Relaxed structures from a DFT study of the reaction C(CH3)3* → H* + CH2C(CH3)2(g) (β-hydride elimination; the group's β H atom goes to the Al atom that bore the alkyl) at two bonded surface atoms (Al-C(CH3)3 and bare As) on otherwise clean AlAs(110)

They can include metastable forms and reference structures, such as a clean host or a free molecule. Learned potentials proposed many of the starting structures, and made any amorphous part.

A slab (Al30As30C4H21, net moment 1 μB), relaxed in r2SCAN+rVV10 with the first 24 atoms held:
85
Lattice="12.0183 0 0 0 11.331 0 0 0 27.5" pbc="T T F"
H 0 0.912 6
H 4.006 0.912 6
H 8.012 0.912 6
H 2.003 3.366 6.041
H 6.009 3.366 6.041
H 10.015 3.366 6.041
H 0 6.578 6
H 4.006 6.578 6
H 8.012 6.578 6
H 2.003 9.031 6.041
H 6.009 9.031 6.041
H 10.015 9.031 6.041
Al 0 0 7.29
Al 4.006 0 7.29
Al 8.012 0 7.29
As 2.003 4.249 7.29
As 6.009 4.249 7.29
As 10.015 4.249 7.29
Al 0 5.665 7.29
Al 4.006 5.665 7.29
Al 8.012 5.665 7.29
As 2.003 9.915 7.29
As 6.009 9.915 7.29
As 10.015 9.915 7.29
As 0.006 1.348 9.313
As 4.005 1.343 9.318
As 8.011 1.344 9.319
Al 2.008 2.767 9.265
Al 6.006 2.757 9.252
Al 10.018 2.761 9.269
As 0.001 7.016 9.316
As 4.004 6.995 9.348
As 8.01 7.022 9.306
Al 2.011 8.422 9.267
Al 5.995 8.423 9.268
Al 10.017 8.424 9.26
As 2.004 4.174 11.281
As 6.008 4.194 11.251
As 10.023 4.175 11.292
Al 0.009 5.605 11.302
Al 8.023 5.601 11.279
As 2.004 9.799 11.309
As 5.998 9.798 11.312
As 10.017 9.82 11.285
Al 0.002 11.24 11.277
Al 4.002 11.234 11.283
Al 8.002 11.235 11.285
Al 3.995 5.608 11.378
Al 5.993 2.757 13.25
As 3.987 1.373 13.264
As 8.018 1.38 13.268
As 12.016 1.364 13.252
Al 1.989 2.808 13.339
As 0.015 7.011 13.332
As 8.024 7.073 13.266
Al 10.02 2.792 13.353
Al 2.04 8.428 13.401
Al 5.963 8.436 13.413
Al 10.052 8.466 13.369
As 4.011 6.934 13.459
Al 8.144 5.248 14.819
Al 0.015 10.874 14.825
Al 4.021 10.871 14.822
Al 8.046 10.864 14.809
Al 0.004 5.133 14.876
As 5.945 4.327 15.132
As 1.921 3.883 15.492
As 10.011 3.965 15.533
As 2.017 9.719 15.5
As 6.041 9.743 15.492
As 10.037 9.697 15.5
Al 3.74 5.517 15.569
H 4.382 8.213 17.298
H 5.743 7.1 17.412
H 1.97 7.369 17.369
C 3.778 6.13 17.48
H 1.662 5.684 17.837
C 4.725 7.289 17.766
C 2.364 6.517 17.93
H 3.598 4.034 18.126
H 5.265 4.631 18.089
C 4.228 4.911 18.299
H 4.784 7.471 18.849
H 2.381 6.805 18.99
H 4.167 5.15 19.369

A slab (Al30As30H13, net moment 1 μB), relaxed in r2SCAN+rVV10 with the first 24 atoms held:
73
Lattice="12.0183 0 0 0 11.331 0 0 0 27.5" pbc="T T F"
H 0 0.912 6
H 4.006 0.912 6
H 8.012 0.912 6
H 2.003 3.366 6.041
H 6.009 3.366 6.041
H 10.015 3.366 6.041
H 0 6.578 6
H 4.006 6.578 6
H 8.012 6.578 6
H 2.003 9.031 6.041
H 6.009 9.031 6.041
H 10.015 9.031 6.041
Al 0 0 7.29
Al 4.006 0 7.29
Al 8.012 0 7.29
As 2.003 4.249 7.29
As 6.009 4.249 7.29
As 10.015 4.249 7.29
Al 0 5.665 7.29
Al 4.006 5.665 7.29
Al 8.012 5.665 7.29
As 2.003 9.915 7.29
As 6.009 9.915 7.29
As 10.015 9.915 7.29
Al 6.009 2.751 9.249
As 0.003 1.35 9.314
As 4.004 1.343 9.32
As 8.015 1.344 9.32
Al 2.005 2.765 9.27
Al 10.017 2.761 9.269
As 0 7.01 9.321
As 4.004 7.005 9.326
As 8.012 7.021 9.309
Al 2.005 8.424 9.267
Al 6 8.427 9.27
Al 10.02 8.429 9.265
As 2.001 4.156 11.3
As 6.008 4.178 11.254
As 10.018 4.159 11.303
Al 0.006 5.591 11.303
Al 3.991 5.589 11.317
Al 8.022 5.591 11.275
As 1.999 9.814 11.301
As 6.004 9.818 11.307
As 10.024 9.832 11.29
Al 3.998 11.246 11.295
Al 8.01 11.244 11.292
Al 0.006 11.263 11.292
As 0.01 1.373 13.293
As 3.978 1.354 13.304
As 8.011 1.357 13.302
Al 5.988 2.737 13.26
As 0.009 7.012 13.319
As 4.01 6.973 13.325
As 8.025 7.071 13.251
Al 2.002 2.831 13.402
Al 10.016 2.781 13.373
Al 2.026 8.437 13.38
Al 5.969 8.443 13.391
Al 10.047 8.468 13.366
Al 8.162 5.261 14.822
Al 8.006 10.823 14.839
Al 0.008 10.85 14.838
Al 0.019 5.162 14.891
Al 4.002 10.826 14.852
As 5.945 4.356 15.102
Al 3.78 5.635 15.414
As 1.978 3.984 15.544
As 10.028 3.977 15.541
As 1.996 9.667 15.515
As 6.008 9.667 15.526
As 10.022 9.679 15.505
H 3.934 6.55 16.695
